Simulation summary

| Crystal | Space group | Case | Method | Result |
|---|---|---|---|---|
| Pt2Mo-type VNi2 | - | +0.8% biaxial strain in the (010) plane | r²SCAN | largest Ni–ligand distance in the first coordination shell 2.547 Å; lattice strain perpendicular to the (010) planes -1.093 % |
| orthorhombic NiGe | Pnma, orthorhombic | +3% uniaxial strain along [010] | r²SCAN | largest Ni–ligand distance in the first coordination shell 2.855 Å; mean transverse normal strain -1.107 % |
| B31 NiSi | - | +1.5% uniaxial strain along [010] | r²SCAN | largest Ni–ligand distance in the first coordination shell 2.698 Å; mean transverse normal strain -0.613 % |
| Ni3S | Cmcm, orthorhombic | - | r²SCAN | largest Ni–ligand distance in the first coordination shell 2.162 Å |
| Y2Ni2Ga | Immm | +1.5% biaxial strain in the (001) plane | r²SCAN | largest Ni–ligand distance in the first coordination shell 2.962 Å; lattice strain perpendicular to the (001) planes -1.522 % |
| NiAuIn | Imma, orthorhombic | +2% uniaxial strain along [010] | r²SCAN | largest Ni–ligand distance in the first coordination shell 2.758 Å; mean transverse normal strain -0.670 % |
| La2Ir2Ni | Immm | +4.5% biaxial strain in the (001) plane | r²SCAN | largest Ni–ligand distance in the first coordination shell 2.644 Å; lattice strain perpendicular to the (001) planes -3.538 % |
| NiAu2CuSn2 | Immm | +2.25% uniaxial strain along [001] | r²SCAN | largest Ni–ligand distance in the first coordination shell 2.860 Å; mean transverse normal strain -0.846 % |
| Sc2Ni2Si | Immm, orthorhombic | -2.25% biaxial strain in the (001) plane | r²SCAN | largest Ni–ligand distance in the first coordination shell 2.745 Å; lattice strain perpendicular to the (001) planes 2.316 % |
| B19′ NiTi | - | -2% uniaxial strain along [100] | PBEsol | largest Ni–ligand distance in the first coordination shell 2.827 Å; mean transverse normal strain 0.662 % |
| V5Ni | P2/m | +0.5% biaxial strain in the (001) plane | r²SCAN | largest Ni–ligand distance in the first coordination shell 3.011 Å |
| NbNi2 | Cmcm, orthorhombic | - | r²SCAN | largest Ni–ligand distance in the first coordination shell 2.968 Å |